First-principles data

otherwise clean InAs(110) surface, reaction H2(g) + CH3* → H* + CH4(g) (exchange with a surface group; the molecule's H atom bonds to the surface group's C atom, and the rest of the molecule stays on the surface) at a surface In atom, a neighbouring As bears H, 1.57 nm² cell by rev-vdW-DF2//r²SCAN+rVV10 (remark: not checked against measurements) => adsorption energy before reaction (negative if bound) -0.06 eV, reaction energy (from the separated reactants to the separated products) -0.10 eV, reaction energy (from the separated reactants to the adsorbed products, before desorption) -0.27 eV, desorption energy of the gaseous product 0.17 eV
Pt diffusion along the coincidence interface of Cu(111) with Ta-terminated WC-type TaN(0001), matched at 4:3 surface cells, rotated by 30°, TaN strained by -0.6% and -0.6% by r2SCAN (remark: this method missed its lab check; an idealized interface) => segregation energy from its most stable site in bulk Cu (negative if bound) -0.39 eV
Si, defect pair of a substitutional C atom and F in an interstitial position, net spin 0 μB at charge +1 and 1 μB at charge 0 by DD-r²SCAN (remark: one charge is never the lowest (negative U)) => mass-weighted displacement ΔQ between the charge states (+1/0) 1.42 amu^½ Å, largest displacement of an atom between the charge states (+1/0) 0.19 Å
Ga dangling bond back-bonded to three N atoms near the Al2SiO5/GaN(0001) interface, 0.9 Å into the GaN from interface 1, the Ga face, (0001), of GaN against Al2SiO5, total charge 0, reaction: among the atoms of Ga• + H2, a step that breaks H-H and forms Ga-H by HSE06 (remark: one path at one site in one model; the end was held apart, and is no minimum; not checked against measurements) => reaction energy (final less initial state) 0.43 eV
α-cristobalite SiO2(101) slab bearing 4.9 single silanols (≡Si-OH) per square nanometer of surface, band of the symmetric Si-C stretch of CH3 bonded to Si (mixed with the symmetric Si-O stretch of O bonded to two Si; one mode per cell) at the reacting site before the step O-SiMe3* + AlMe2(OiPr) → O-AlMe(OiPr)* + SiMe4 (earlier: SiMe3(NMe2) binds at O-H and loses NMe2 as HNMe2), 1.6 nm² cell by PBEsol (remark: not checked against measurements; less sure, as it couples to atoms that were held) => infrared intensity (per cell, field normal to the surface) 5.2 km/mol
HfO2 [Pca21, No. 29], defect pair of a substitutional Al impurity at the Hf site and a substitutional Ta impurity at the Hf site, in its lowest form at each charge by r2SCAN (remark: not checked against measurements) => transition level above valence band (0/-1) 4.27 eV, pressure coefficient of the transition level's height above the valence band (0/-1) 17 meV/GPa, pressure coefficient of the transition level's depth below the conduction band (0/-1) -6 meV/GPa
rutile TiO2 [P42/mnm], Ir on Ti's site, charge 0, spin 1/2, about C2h symmetry, nucleus: O with 3 Ti at 1.94 to 1.99 Å, 4.08 Å from the atom with the most spin, mean of 4 alike by r²SCAN on HSE06 geometries => quadrupole coupling eQVzz/h of ¹⁷O 1.34 MHz, net spin on the atom (in its Voronoi cell) 0.004 electrons
bare β-Si3N4 (10-10) surface, Ru atom (bonded to 10 C, and to Si of the surface) of intact adsorbed RuCp2, coverage 0.76 per nm² by r²SCAN on r²SCAN+rVV10 geometries => Bader charge of Ru (ground state) 0.48 e
the aqueous cleavage of the Si-Si bond of SiF3-SiH2F (a cluster model of silicon) by OH⁻, 3 further explicit waters, etchant at 1 mol/L, associative path by ωB97M-V/C-PCM//B3LYP-D4 (remark: this method missed its lab check) => Gibbs energy of the first intermediate relative to the separated reactants (adduct, 25 °C) -94.7 kJ/mol, Gibbs energy of the second transition state relative to the separated reactants (Si-Si breaks, 25 °C) -19.2 kJ/mol, Gibbs energy of the second intermediate relative to the separated reactants (with the bond broken and a new group on the center, 25 °C) -34.3 kJ/mol, Gibbs energy of the third transition state relative to the separated reactants (2 H transfers, 25 °C) -29.4 kJ/mol, Gibbs energy of the product complex relative to the separated reactants (25 °C) -209.6 kJ/mol
gas-phase ion-pair formation e⁻ + ScCl2(OiPr) → ScCl(OiPr)⁺ + Cl⁻ + e⁻ by CCSD(T)//ωB97X-D3(BJ) (remark: not checked against measurements) => thermochemical threshold energy at 0 K 8.04 eV
interstitial Cl in amorphous Ga-Zn-O with an Ga/Zn atomic ratio of 1/2, Fermi level at the conduction band minimum, against ½Cl2 by DD-PBE0 (remark: a learned potential made the glass; not checked against measurements) => standard deviation over sites of the formation energy (charge -1) 0.31 eV
amorphous In-Ga-Zn oxide (In:Ga:Zn = 3:2:1), O atom (of a hydroxyl; neighbours Zn at 1.93 Å (which has 4 O), Zn at 1.94 Å (4 O); H at 0.983 Å; 0.98 Å from the defect) at interstitial H (charge +1; as a hydroxyl; nearest metals Zn at 2.4 Å, Ga at 2.5 Å, Zn at 2.5 Å, In at 2.9 Å and In at 3.1 Å) by LAK ΔSCF on r²SCAN geometries (remark: a learned potential made the glass; without the cell's charged background, about 0.2 eV higher per unit of positive charge) => core-level O 1s binding-energy shift (relative to its element's mean in the defect-free film) 0.88 eV
interstitial oxygen near the interface between Al2O3 and Ge(001), 6.7 Å into the Ge from interface 2, the lower (001) face of Ge against Al2O3, bonded to 2 Ge at charge 0 by HISS (remark: one site in one model; shallow levels aren't counted) => stable charge across the gap of Ge 0.00 e
reaction Ti(N(CH3)2)2Cl2* → Ti(N(CH3)2)Cl2* + N(CH3)2* on Si-terminated C54-TiSi2(111) precovered with 3.7 N(CH3)2 per nm², 1.36 nm² cell by harmonic transition-state theory on r²SCAN+rVV10//rev-vdW-DF2 (remark: the same calculation in rev-vdW-DF2 missed its lab check on clean surfaces' barriers; the barrier may be too high, as the path starts above the reactants' lowest state; the layer rearranges into a higher form than its reference, and a lower one may exist; may be too fast, as any rise to the separated fragments isn't counted) => log10 of the forward rate constant in s⁻¹ (200 °C) -16.6, log10 of the forward rate constant in s⁻¹ (300 °C) -12.1, log10 of the forward rate constant in s⁻¹ (400 °C) -9.0, log10 of the reaction probability per collision from the gas (300 °C, if the layer doesn't block it) -25.4
indium zinc oxide (amorphous, 1 In per 1 Zn), O atom (neighbours Zn at 1.95 Å (which has 4 O), In at 2.09 Å (5 O), In at 2.16 Å (6 O), In at 2.23 Å (5 O); 2.56 Å from the defect) at an O vacancy holding one H (charge +1; as H on metal; the missing O was bonded to 3 In and 1 Zn; nearest metals Zn at 1.8 Å, In at 2.2 Å, In at 2.3 Å, In at 2.8 Å and In at 2.9 Å) by r²SCAN ΔSCF (remark: not checked against measurements; a learned potential made the glass; without the cell's charged background, about 0.2 eV higher per unit of positive charge) => core-level O 1s binding-energy shift (relative to its element's mean in the defect-free film) 0.20 eV
bare (0001)-oriented ruthenium surface, ordered monolayer of the phosphonic acid C18H39O3P (R-PO(OH)2 → RPO3* + H2, R = octadecyl), 4.54 molecules per nm², 2 per cell by rev-vdW-DF2 (remark: not checked against measurements) => reaction energy per molecule (from the uncoated surface and the gas, negative if favourable) -3.42 eV, reaction energy per area (from the uncoated surface and the gas, negative if favourable) -15.5 eV/nm², work function of the uncoated surface 5.34 eV